Simulation summary

SCAN gives VPt4Ge3 (I4/mmm) a calculated band gap of 0.00 eV.
DFT-r2SCAN predicts that SrPt4O8 (R-3m) (remark: doubtful: the cells may be in different spin or electronic states, so their differences needn't come from the stated change) has a density of states within about 0.4 eV of the Fermi level of 0.685 states/eV per atom.
vdW-DF3-opt2 predicts that Pt3Pd2Cu (P-3m1) (pressure: 9 GPa) has a density of states within about 0.2 eV of the Fermi level of 1.475 states/eV per atom.
N12 gives Pb2HgSnTe4 (P2/m) a volume of 31.9 Å³/atom.
OFR2 gives Li3MgRu4Zn4 (Cm) a calculated band gap of 0.00 eV.
optB88-vdW predicts that Sb3Ga3N5As (P3m1) (under biaxial strain of +1% in the (0001) plane) has a density of states within about 0.4 eV of the Fermi level of 0.236 states/eV per atom.
TASK predicts that PtGe (P63/mmc) (remark: doubtful) has a mean Fermi velocity of 9.025 10⁵ m/s.
HISS gives 1T-NbS2 (P-3m1) (remark: doubtful: it includes the strain energy of another functional's geometry) an energy relative to the P63/mmc structure of 30.01 meV/atom.
DFT-PBEsol gives Cd2Be3O5 (I-4m2) a mean electron effective mass of 0.28 m_e.
r²SCAN+D3(BJ) predicts that VF3 (C2/m) has a largest spin moment on one atom of 1.634 μB.
DFT-r2SCAN predicts that TaWHf2C4 (C2/m) has a calculated band gap of 0.00 eV.
DFT-PBEsol predicts that In4AlN5 (Cm) (-1.5% biaxial strain in the (001) plane) (remark: doubtful: the gap is so narrow that the bands may be crossed or inverted) has a calculated smallest direct gap of 0.099 eV.